Simulation summary

At the PBEsol level, Ti6NiPd in Pm-3 shows a volume of 15.0 Å³ per atom.
At the r²SCAN level, TaS2Cl2 in P-1, No. 2 shows an energy of formation of -1.19 eV per atom.
At the r²SCAN level, CaZr8Mo4Sn3B20 in P-3m1, No. 164 shows a net moment of 0.00 μB per atom.
According to r2SCAN+rVV10, Bi4TeSe5 in P2/m, No. 10 has a volume of 30.6 Å³ per atom.
At the HSE06 level, La3AlO6 in Cmc21 shows a theoretical band gap of 5.84 eV.
According to r2SCAN (on a learned potential's structures, which DFT didn't relax again where its forces were small, with any size correction from that potential's own relaxations), Sr2Al2O5 in Ima2 has a migration barrier for interstitial Cu along the easiest path of 1.12 eV.
According to r²SCAN, the Hg5Zr11N7(0001) surface in R3m, No. 160 (remark: on the second side of (0001), nearest to Hg) has a barrier to splitting gaseous H2O in r2SCAN of 1.06 eV, a barrier to splitting adsorbed H2O in r2SCAN of 1.33 eV and a transition-state energy for splitting H2O in r2SCAN of 1.06 eV.
According to r²SCAN, the (0001) surface of Al5GeSe4 in P-3m1 has a surface energy of 0.03 J/m².
According to the study of a defect (r2SCAN, against HSE06's band edges), La on Sr's site in BaSrZrO4 in P-421m has a defect's formation energy in mid-gap, under the growth that favours it of -1.90 eV.
According to r²SCAN, RbSrCaNF2 in P3m1, No. 156 has a shear modulus of 28 GPa and a Young's modulus of 72 GPa.
At the r²SCAN level, AlSiCN in Pmc21, No. 26 shows a density of 3.24 g/cm³, an energy above competing phases of 20 meV/atom and a cohesive energy of 6.11 eV/atom.
According to r²SCAN, the Mg8Zn3GaSe12(010) surface in Cm, No. 8 has a surface energy of 0.45 J/m².
At the r2SCAN+U level, Ni8CoGe7Te8O48 in P312, No. 149 shows a bulk modulus of 160 GPa.
According to r2SCAN+rVV10, K6Ba6In5AlP12 in P2/c, No. 13 has a density of 3.76 g/cm³, an energy above competing phases of 26 meV/atom and a cohesive energy of 3.44 eV/atom.
At the r²SCAN level, Ni3Ga2Si3 in R-3m, No. 166 shows an energy of formation of -0.36 eV per atom.
According to r2SCANh, UTe15O48 in R-3 has a net moment of 0.00 μB per atom.